Simulation summary

At the r2SCAN level, Mn3FeRu2Ni3Ga3 (Imm2) shows an average distance between Fe and its 8 nearest neighbours of 2.476 angstrom.